rVV10 run on GeMoO₂ (space group C2/m) finished: mass density = 6.641 g/cm3, average distance from each atom to its closest neighbor = 2.145 Å, lattice parameter a = 4.966 Å, unit-cell parameter b = 2.855 Å, c-axis lattice parameter = 7.265 Å, β angle of the conventional unit cell = 103.1 deg
PBEsol run on GaInK₂O₄ (space group P2/m) (remark: without LO-TO splitting) finished: ω_max(Γ) = 521 cm-1